r2SCAN with independent particles and HSE06's gap, at long wavelengths predicts that trigonal KSb3Te2 [P-3m1] (gap: HSE06, wavelength: 589, thickness: 30) has a zero-frequency IPA refractive index n(0) of 6.28 and a Δn(ω→0) in the IPA of 1.878.

Boltzmann equation in PET-MAD, on a structure that the potential relaxed and DFT didn't predicts that RaTeS3 [Pnma] (temperature: 300) has a Tr(κL)/3 at room temperature (BTE, ML interatomic potential) of 0.57 W/(m K), a κph at room temperature along the most thermally conductive direction, from the BTE using a machine learning potential (MLP) of 0.65 W/(m K), a phonon thermal conductivity κph in the direction where it is lowest, from the Boltzmann equation with an ML potential at room temperature of 0.49 W/(m K), a ratio of maximum to minimum directional lattice thermal conductivity at room temperature from the Boltzmann transport equation with a machine learning interatomic potential of 1.34, an isotropic average of κl at room temperature in the absence of isotopic disorder (MLFF-based Boltzmann transport calculation) of 0.57 W/(m K) and an average fractional linewidth Γ/ω at room temperature from the phonon BTE with an ML potential of 6.3 %.

Boltzmann equation in r2SCAN+rVV10 predicts that BaCaBe4As4 [P-3m1] (temperature: 300, grain: 50) has an orientation-averaged phonon thermal conductivity at room temperature from r²SCAN Boltzmann transport calculations of 10.11 W/(m K), a r2SCAN BTE phonon thermal conductivity κph in the direction of poorest heat conduction at room temperature of 3.79 W/(m K), a ratio of maximum to minimum directional lattice thermal conductivity at room temperature from the Boltzmann transport equation with the r2SCAN functional of 3.50, an average relative linewidth ⟨Γ/ω⟩ at room temperature from the r2SCAN phonon Boltzmann equation of 0.9 %, a coherence fraction κC/(κP + κC) at room temperature from r2SCAN BTE calculations of 2 % and a phonon thermal conductivity of a polycrystal with 50 nm grains at room temperature from r²SCAN with van der Waals interactions of 5.9 W/(m K).

r2SCAN predicts that Bi(TeO3)F [P21/m] has a highest Γ-point phonon frequency without LO–TO splitting of 802 1/cm, a dominant Raman peak position (120–400 cm⁻¹ window) of 282 1/cm, a Raman scattering efficiency of the strongest peak in the 120–400 cm⁻¹ range of 161.3 10⁻⁹ per cm and steradian, a differential Raman cross-section per unit volume summed over all non-LO lines between 120 and 400 cm⁻¹ of 593.3 10⁻⁹ per cm and steradian and an area of the most intense Raman band in the 120–400 cm⁻¹ range as a percentage of the full-spectrum area of 11 %.

r2SCAN predicts that Ba2InGaO5 [Imma] has a four-phonon contribution to the total scattering rate of heat-carrying phonons at room temperature (BTE, r2SCAN) of 22 %.

rev-vdW-DF2 gives MgSbS2Br [C2/m] a calculated energy band gap of 1.92 eV.

r2SCAN predicts that trigonal Ti4In2ON [P-3m1] has a volume per atom of 14.4 A^3/atom.

r2SCAN predicts that AgScS2 [C2] has a density ρ of 4.55 g/cm³, a formation energy ΔEcp relative to the most competing phases of -8 meV per atom and an atomization energy per atom of 4.63 eV per atom.

r2SCAN gives hexagonal Ca2MgNi3N3 [P-62m] a volume per atom of 16.2 A^3/atom.

r2SCAN+rVV10 gives tetragonal Hg3PbBi [I4mm] a density ρ of 12.84 g/cm³, a formation energy ΔEcp relative to the most competing phases of 76 meV per atom, an atomization energy per atom of 1.50 eV per atom and a DOS(EF) of 0.41 per eV per atom.

r2SCAN gives orthorhombic Ba2PN3 [Cmcm] a density ρ of 5.58 g/cm³, a formation energy ΔEcp relative to the most competing phases of 99 meV per atom and an atomization energy per atom of 4.65 eV per atom.

at 0 K, r2SCAN+rVV10 gives hexagonal CdIBr [P6_3mc] a largest linear electro-optic coefficient at constant strain of 0.74 pm/V, a highest clamped EO figure of merit n³r of 6.3 pm/V and a maximum clamped electro-optic figure of merit n³r/ε (ε along the field) of 1.10 pm/V.

r2SCAN predicts that trigonal LuCuTeSe [P3m1] has a low-frequency dielectric constant of 16.7.

PBEsol gives Zr2AlC MAX phase a resistivity ρ at 300 K of 20.1 μΩ cm.

r2SCAN+D4 predicts that ArAs2 [P63/mmc] has an enthalpy of formation of 0.00 eV per atom.

r2SCAN gives trigonal Ti2Fe3Sn [P-3m1] (no spin) a calculated minimum direct band gap of 0.78 eV.